Calculated properties

Ni₄Cu₅Sn₃ intermetallic (P3m1) by DFT-LDA → density of states within about 0.4 eV of the Fermi level 0.416 states/eV per atom
WTi₃SSe₇ (P3m1), at the lattice parameters of WMo₃SSe₇ by DFT-LDA → density of states within about 0.4 eV of the Fermi level 0.450 states/eV per atom
tantalum titanium selenide (TaTi₃Se₈) (P3̄m1), +3.6% isotropic strain within the (0001) plane by PBE+D3(BJ) → density of states within about 0.4 eV of the Fermi level 0.406 states/eV per atom, energy relative to the unstrained cell 22.83 meV/atom, mean in-plane stress, positive in tension 4.782 GPa
zirconium platinum selenide (ZrPt₃Se₈) (P2/m), pressurized to 2 GPa by GGA-PBE → density of states within about 0.4 eV of the Fermi level 0.277 states/eV per atom
B₁₃C₂ (R3̄m), -0.75% isotropic strain within the (101̄0) plane by r²SCAN → density of states within about 0.4 eV of the Fermi level 0.194 states/eV per atom, energy relative to the unstrained cell 1.526 meV/atom, mean in-plane stress, positive in tension -4.180 GPa
Nb₄S₃Se₅ (P3m1), (0001) in-plane biaxial strain of +3%, no out-of-plane cell relaxation by PBE+D3(BJ) (remark: doubtful: the average over energy may be far from the value at the Fermi level itself, and can even change the other way) → density of states within about 0.4 eV of the Fermi level 0.738 states/eV per atom
V₄Ni₄GeSi₃ (Pm) by WC → density of states within about 0.4 eV of the Fermi level 0.816 states/eV per atom
tungsten titanium molybdenum telluride (WTiMo₂Te₈) (P3m1) by rev-vdW-DF2 → density of states within about 0.4 eV of the Fermi level 0.298 states/eV per atom
molybdenum rhenium sulfide (Mo₃ReS₈) (P6̄m2), +3% isotropic strain within the (0001) plane by r²SCAN (remark: doubtful) → density of states within about 0.4 eV of the Fermi level 0.216 states/eV per atom, spin polarisation near the Fermi level 34.03 %
platinum bismuth antimonide (PtBiSb) (R3), -1.5% isotropic strain within the (0001) plane by LAK → density of states within about 0.4 eV of the Fermi level 0.205 states/eV per atom
tantalum niobium vanadium nitride (TaNb₂V₃N₆) (Pm) by GGA-PBEsol → density of states within about 0.4 eV of the Fermi level 0.179 states/eV per atom
Nb₂CN (C2/m), uniaxial [100] strain of +4.5%, laterally clamped by GGA-PBE → density of states within about 0.4 eV of the Fermi level 0.368 states/eV per atom, energy relative to the unstrained cell 31.81 meV/atom, uniaxial stress, positive in tension 18.55 GPa
titanium tungsten vanadium nitride (Ti₃W₂VN₆) (Amm2) by r²SCAN → density of states within about 0.4 eV of the Fermi level 0.379 states/eV per atom
hafnium tantalum carbide (HfTa₂C₃) (C2/m) by GGA-PBEsol → density of states within about 0.4 eV of the Fermi level 0.283 states/eV per atom
Hf₅CuSn₃ intermetallic (P6₃/mcm) by GGA-PBEsol → density of states within about 0.4 eV of the Fermi level 0.704 states/eV per atom
Nb5N6 (P63/mcm) by LAK (remark: doubtful) → density of states within about 0.4 eV of the Fermi level 0.277 states/eV per atom